Calculated properties

Cu6ZnAl (Fm-3m), spin-orbit: if heavy | phonons alone in r²SCAN, at 300 K | phonon-limited electrical resistivity at 300 K: 3.94 uOhm cm | electron mean free path λ at 300 K (r2SCAN, with any SOC correction): 20.7 nm
ScHf3B8 (P6/mmm), spin-orbit: if heavy | the Boltzmann equation for a metal (on r²SCAN's electron-phonon coupling, with PBEsol's spin-orbit correction) | phonon-limited electrical resistivity at 300 K: 6.71 uOhm cm | r2SCAN electron-phonon resistivity at 300 K in the lowest-resistivity direction, including any SOC correction: 6.65 uOhm cm | resistivity along the most resistive direction divided by that along the least resistive (r²SCAN, any spin-orbit correction included): 1.03 | electron mean free path λ at 300 K (r2SCAN, with any SOC correction): 28.2 nm | r2SCAN Drude scattering time τ of electrons at 300 K, including any SOC correction: 32.4 fs | r2SCAN resistivity of a square wire of width 8 nm at 300 K, including any spin-orbit correction: 24.4 uOhm cm
Sc2HfN3 (P-3m1), spin-orbit: if heavy | the Boltzmann equation for a metal (on r²SCAN's electron-phonon coupling, with PBEsol's spin-orbit correction) | phonon-limited electrical resistivity at 300 K: 13.27 uOhm cm | r2SCAN electron-phonon resistivity at 300 K in the lowest-resistivity direction, including any SOC correction: 12.04 uOhm cm | resistivity along the most resistive direction divided by that along the least resistive (r²SCAN, any spin-orbit correction included): 1.38 | electron mean free path λ at 300 K (r2SCAN, with any SOC correction): 11.7 nm | r2SCAN Drude scattering time τ of electrons at 300 K, including any SOC correction: 12.9 fs | r2SCAN resistivity of a square wire of width 8 nm at 300 K, including any spin-orbit correction: 28.8 uOhm cm
MgTiB4 (Pmmm), spin-orbit: if heavy | phonons alone in r²SCAN, at 300 K | phonon-limited electrical resistivity at 300 K: 13.35 uOhm cm | electron mean free path λ at 300 K (r2SCAN, with any SOC correction): 10.1 nm
YMgAlB6 (Pmma), spin-orbit: if heavy | phonons alone in r²SCAN, at 300 K | phonon-limited electrical resistivity at 300 K: 7.01 uOhm cm | electron mean free path λ at 300 K (r2SCAN, with any SOC correction): 32.5 nm
Fe2Ga (P-3m1) | phonons alone in PBEsol, with the spins held in order, at 300 K | phonon-limited electrical resistivity at 300 K: 6.80 uOhm cm | phonon-limited electron mean free path at 300 K: 19.4 nm
LaTh2H6 (I4/mmm), spin-orbit: if heavy | the Boltzmann equation for a metal (on r²SCAN's electron-phonon coupling, with PBEsol's spin-orbit correction) | phonon-limited electrical resistivity at 300 K: 11.86 uOhm cm | r2SCAN electron-phonon resistivity at 300 K in the lowest-resistivity direction, including any SOC correction: 11.37 uOhm cm | resistivity along the most resistive direction divided by that along the least resistive (r²SCAN, any spin-orbit correction included): 1.14 | electron mean free path λ at 300 K (r2SCAN, with any SOC correction): 21.9 nm | r2SCAN Drude scattering time τ of electrons at 300 K, including any SOC correction: 39.1 fs | r2SCAN resistivity of a square wire of width 8 nm at 300 K, including any spin-orbit correction: 26.2 uOhm cm
Hf3C2N (I4/mmm), spin-orbit: if heavy | the Boltzmann equation for a metal (on r²SCAN's electron-phonon coupling, with PBEsol's spin-orbit correction) | phonon-limited electrical resistivity at 300 K: 12.98 uOhm cm | r2SCAN electron-phonon resistivity at 300 K in the lowest-resistivity direction, including any SOC correction: 12.90 uOhm cm | resistivity along the most resistive direction divided by that along the least resistive (r²SCAN, any spin-orbit correction included): 1.01 | electron mean free path λ at 300 K (r2SCAN, with any SOC correction): 11.6 nm | r2SCAN Drude scattering time τ of electrons at 300 K, including any SOC correction: 11.6 fs | r2SCAN resistivity of a square wire of width 8 nm at 300 K, including any spin-orbit correction: 23.4 uOhm cm
CaAg2Si2 (I4/mmm), spin-orbit: if heavy | phonons alone in r²SCAN, at 300 K | phonon-limited electrical resistivity at 300 K: 9.00 uOhm cm | electron mean free path λ at 300 K (r2SCAN, with any SOC correction): 17.1 nm
Gd2Mn2Ni5Cu3 (P2/m) | phonons alone in PBEsol, with the spins held in order, at 300 K | phonon-limited electrical resistivity at 300 K: 18.62 uOhm cm | phonon-limited electron mean free path at 300 K: 11.6 nm
ScBeSi (P-6m2), spin-orbit: if heavy | phonons alone in r²SCAN, at 300 K | phonon-limited electrical resistivity at 300 K: 13.17 uOhm cm | electron mean free path λ at 300 K (r2SCAN, with any SOC correction): 10.4 nm
ScTi2B6 (P6/mmm), spin-orbit: if heavy | phonons alone in r²SCAN, at 300 K | phonon-limited electrical resistivity at 300 K: 7.97 uOhm cm | electron mean free path λ at 300 K (r2SCAN, with any SOC correction): 22.9 nm
Th4C3As (R-3m), spin-orbit: if heavy | the Boltzmann equation for a metal (on r²SCAN's electron-phonon coupling, with PBEsol's spin-orbit correction) | phonon-limited electrical resistivity at 300 K: 71.29 uOhm cm | r2SCAN electron-phonon resistivity at 300 K in the lowest-resistivity direction, including any SOC correction: 49.43 uOhm cm | resistivity along the most resistive direction divided by that along the least resistive (r²SCAN, any spin-orbit correction included): 12.50 | electronic mean free path ℓ at T = 300 K: 5.2 nm | r2SCAN Drude scattering time τ of electrons at 300 K, including any SOC correction: 9.6 fs | r2SCAN resistivity of a square wire of width 8 nm at 300 K, including any spin-orbit correction: 72.9 uOhm cm
Tm6C2O2N (P-3m1), spin-orbit: if heavy | phonons alone in r²SCAN, at 300 K | phonon-limited electrical resistivity at 300 K: 30.61 uOhm cm | electron mean free path λ at 300 K (r2SCAN, with any SOC correction): 8.0 nm
Ru4AlSi3 (R-3m), spin-orbit: if heavy | phonons alone in r²SCAN, at 300 K | phonon-limited electrical resistivity at 300 K: 6.18 uOhm cm | electron mean free path λ at 300 K (r2SCAN, with any SOC correction): 27.4 nm
Ti3Be7Si2 (C2), spin-orbit: if heavy | phonons alone in r²SCAN, at 300 K | phonon-limited electrical resistivity at 300 K: 36.50 uOhm cm | electron mean free path λ at 300 K (r2SCAN, with any SOC correction): 18.4 nm
Sc8Sb7Te (Fm-3m), spin-orbit: if heavy | the Boltzmann equation for a metal (on r²SCAN's electron-phonon coupling, with PBEsol's spin-orbit correction) | phonon-limited electrical resistivity at 300 K: 20.16 uOhm cm | r2SCAN electron-phonon resistivity at 300 K in the lowest-resistivity direction, including any SOC correction: 20.16 uOhm cm | resistivity along the most resistive direction divided by that along the least resistive (r²SCAN, any spin-orbit correction included): 1.00 | electron mean free path λ at 300 K (r2SCAN, with any SOC correction): 18.3 nm | r2SCAN Drude scattering time τ of electrons at 300 K, including any SOC correction: 29.3 fs | r2SCAN resistivity of a square wire of width 8 nm at 300 K, including any spin-orbit correction: 45.8 uOhm cm
Cu3Al (P63/mmc), spin-orbit: if heavy | phonons alone in r²SCAN, at 300 K | phonon-limited electrical resistivity at 300 K: 4.24 uOhm cm | electron mean free path λ at 300 K (r2SCAN, with any SOC correction): 20.2 nm
VMn2Co3Ge2Si (Amm2) | phonons alone in PBEsol, with the spins held in order, at 300 K (remark: relaxed again to an a axis 7% shorter than its try's) | phonon-limited electrical resistivity at 300 K: 135.38 uOhm cm | phonon-limited electron mean free path at 300 K: 4.1 nm
VFe9Co2Si4 (R-3m) | phonons alone in PBEsol, with the spins held in order, at 300 K | phonon-limited electrical resistivity at 300 K: 21.72 uOhm cm | phonon-limited electron mean free path at 300 K: 14.6 nm
Y2Fe15Ga2 (R-3m) | phonons alone in PBEsol, with the spins held in order, at 300 K (remark: relaxed again to a volume 10% smaller than its try's) | phonon-limited electrical resistivity at 300 K: 68.25 uOhm cm | phonon-limited electron mean free path at 300 K: 2.9 nm
TaTc (Pm-3m), spin-orbit: if heavy | the Boltzmann equation for a metal (on r²SCAN's electron-phonon coupling, with PBEsol's spin-orbit correction) | phonon-limited electrical resistivity at 300 K: 3.99 uOhm cm | r2SCAN electron-phonon resistivity at 300 K in the lowest-resistivity direction, including any SOC correction: 3.99 uOhm cm | resistivity along the most resistive direction divided by that along the least resistive (r²SCAN, any spin-orbit correction included): 1.00 | electron mean free path λ at 300 K (r2SCAN, with any SOC correction): 47.4 nm | r2SCAN Drude scattering time τ of electrons at 300 K, including any SOC correction: 44.7 fs | r2SCAN resistivity of a square wire of width 8 nm at 300 K, including any spin-orbit correction: 22.2 uOhm cm
Hf4BN3 (Pm-3m), spin-orbit: if heavy | the Boltzmann equation for a metal (on r²SCAN's electron-phonon coupling, with PBEsol's spin-orbit correction) | phonon-limited electrical resistivity at 300 K: 22.07 uOhm cm | r2SCAN electron-phonon resistivity at 300 K in the lowest-resistivity direction, including any SOC correction: 22.07 uOhm cm | resistivity along the most resistive direction divided by that along the least resistive (r²SCAN, any spin-orbit correction included): 1.00 | electron mean free path λ at 300 K (r2SCAN, with any SOC correction): 6.0 nm | r2SCAN Drude scattering time τ of electrons at 300 K, including any SOC correction: 6.9 fs | r2SCAN resistivity of a square wire of width 8 nm at 300 K, including any spin-orbit correction: 33.6 uOhm cm
Ni2InAs (Pmmn), spin-orbit: if heavy | phonons alone in r²SCAN, at 300 K | phonon-limited electrical resistivity at 300 K: 16.49 uOhm cm | electron mean free path λ at 300 K (r2SCAN, with any SOC correction): 7.1 nm